{"formula": "(101)-oriented TaAl6 surface", "sg": "I4/mmm", "case": "8.4 Å film", "xc": "HSE06", "remark": "doubtful: it includes the strain energy of another functional's geometry", "surface energy per unit area [J/m2]": 1.50}
{"formula": "(110)-oriented Pd8AgTe2 surface", "sg": "C2/m", "case": "7.8 Å film", "xc": "HSE06", "remark": "doubtful: it includes the strain energy of another functional's geometry", "surface energy per unit area [J/m2]": 1.16}
{"formula": "(100)-oriented MgHg2Se3 surface", "sg": "Imm2", "case": "4.3 Å film", "xc": "r²SCAN", "surface energy per unit area [J/m2]": 0.25}
{"formula": "(010)-oriented Nb5Al surface", "sg": "Cmmm", "case": "13.6 Å film", "xc": "r²SCAN", "surface energy per unit area [J/m2]": 2.54}
{"formula": "(110)-oriented Mn2Fe3Pt2Ni3 surface", "sg": "P4mm", "case": "5.5 Å film", "xc": "HSE06", "remark": "not the ground state; doubtful: it includes the strain energy of another functional's geometry", "surface energy per unit area [J/m2]": 1.79}
{"formula": "(100)-oriented CuZn2Al surface", "sg": "I4/mmm", "case": "5.6 Å film", "xc": "PBEsol", "surface energy per unit area [J/m2]": 1.24}
{"formula": "TiBi4", "sg": "C2/c", "case": "(001) surface, 9.0 Å film", "xc": "PBEsol", "surface energy per unit area [J/m2]": 0.60}
{"formula": "(110)-oriented Ti4CuGa5 surface", "sg": "P4/m", "case": "13.1 Å film", "xc": "LDA", "remark": "doubtful: it includes the strain energy of another functional's geometry", "surface energy per unit area [J/m2]": 2.25}
{"formula": "MnAu2Ga", "sg": "Fm-3m", "case": "(110) surface, 4.5 Å film", "xc": "WC", "remark": "doubtful: it includes the strain energy of another functional's geometry", "surface energy per unit area [J/m2]": 1.18}
{"formula": "(100)-oriented HfAuAg surface", "sg": "P4/nmm", "case": "6.9 Å film", "xc": "PET-OMAD-S (machine-learned potential)", "surface energy per unit area [J/m2]": 1.75}
{"formula": "(10-10)-oriented Cu3Al surface", "sg": "P6_3/mmc", "case": "8.9 Å film", "xc": "WC", "remark": "doubtful: it includes the strain energy of another functional's geometry", "surface energy per unit area [J/m2]": 1.54}
{"formula": "(110)-oriented LiCN surface", "sg": "Pnma", "case": "10.1 Å film", "xc": "HSE12", "remark": "doubtful: it includes the strain energy of another functional's geometry", "surface energy per unit area [J/m2]": 0.23}